Computed values

crystal  symmetry  system  lab value  theory  remark  result
Ag  Im-3m  -  Ag (fcc, Fm-3m): cohesive energy = 284.6 kJ/mol; Ag (phase not stated): density = 10.5 g/cm³ (293 K, cubic)  r2SCAN+rVV10  -  ρ 10.49 g/cm^3; decomposition energy (negative if stable) 36 meV per atom; cohesion energy 3.13 eV per atom; total density of states (TDOS) at E$_F$ 0.27 per eV per atom
Ta$_2$O$_5$ (ditantalum pentoxide)  No. 62  -  Ta2O5 (phase not stated): band gap = 4.0 eV  HSE06 hybrid DFT  -  computed bandgap energy 4.53 eV
LiMo$_4$Na$_3$Se$_8$W$_2$  No. 2  (010) face  -  r2SCAN meta-GGA  may be polar  surface energy per unit area 0.56 J m-2
KN$_7$P$_4$  No. 62  C$_{\mathrm{N}}$  -  r2SCAN, against HSE06's band edges  -  donor CTL below the CB minimum 5.08 eV; ionisation energy of the defect's deepest level with respect to the closer band edge 1.64 eV; acceptor level above the VBM 1.64 eV; defect capture barrier E$_b$ (classical) 2.31 eV
Cr$_2$Mo$_2$O$_{12}$V  No. 60  (100) face  -  r2SCAN meta-GGA  -  E$_{vac}$ − E$_F$ 7.09 eV
AlB$_6$Mn$_5$  No. 47  -  -  r2SCAN meta-GGA  -  E$_f$ -0.38 eV per atom
ZnInSnN3  C222  -  -  HSE06 hybrid DFT  -  computed E$_g$^dir 0.91 eV; computed band gap in the presence of spin-orbit coupling 0.91 eV
PbBe3O4  Ama2  -  -  DD-r2SCANH with spin-orbit coupling  -  E$_g$^dir − E$_g$ (DD-r2SCANH) 0.09 eV
N$_9$Ra$_2$Zr$_6$  No. 147  -  -  r2SCAN meta-GGA  -  E$_f$ -1.61 eV per atom
GdLiMg$_5$O$_{12}$Sr$_5$  No. 11  -  -  HSE06 hybrid DFT  -  computed bandgap energy 4.57 eV
AgO$_3$Pt  No. 2  -  -  r2SCAN meta-GGA  -  ρ 9.21 g/cm^3; cohesion energy 3.81 eV per atom; total density of states (TDOS) at E$_F$ 0.486 per eV per atom
O$_{12}$Re$_3$Ru$_2$  No. 35  -  -  r2SCAN meta-GGA  -  computed bandgap energy 0.00 eV
B$_2$KO$_6$TlZn$_2$  No. 2  -  -  r2SCAN meta-GGA  -  shear modulus μ 14 GPa; tensile modulus 37 GPa
Ag$_4$Ga$_3$Sc$_8$Sn  No. 221  (110) face  -  DFT (PBEsol)  -  surface energy per unit area 1.31 J m-2
Ca5LaGe3  P3m1  (0001) surface  -  DFT (PBEsol)  -  surface energy per unit area 0.55 J m-2
Hf2TaC3  I4/mmm  -  -  r2SCAN meta-GGA  -  cell volume per atom 12.0 Å³ per atom
BaO$_2$Tl$_2$  No. 166  -  -  HSE06 hybrid DFT  -  computed bandgap energy 2.37 eV
In$_4$Mo$_3$Pd$_{25}$  No. 99  -  -  r2SCAN meta-GGA  -  shear modulus μ 64 GPa; tensile modulus 171 GPa
Re$_2$V  No. 139  -  -  r2SCAN meta-GGA  -  ρ 16.60 g/cm^3; cohesion energy 6.84 eV per atom; total density of states (TDOS) at E$_F$ 0.66 per eV per atom
SrRh2Ge2  I4/mmm  -  -  r2SCAN meta-GGA  -  ρ 7.64 g/cm^3; decomposition energy (negative if stable) -110 meV per atom; cohesion energy 4.94 eV per atom; total density of states (TDOS) at E$_F$ 0.27 per eV per atom
HfSi$_2$Ta$_3$  No. 42  (131) face  -  r2SCAN meta-GGA  -  surface energy per unit area 2.56 J m-2
O$_{12}$Sc$_7$V  No. 15  -  -  HSE06 hybrid DFT  -  computed bandgap energy 3.56 eV
Cd14SnTe16  P-42m  -  -  r2SCAN+rVV10  -  total magnetic moment per atom 0.00 μ_B/atom
Ca$_2$CuNbO$_6$  No. 14  -  -  HSE06 hybrid DFT  -  computed E$_g$^dir 2.44 eV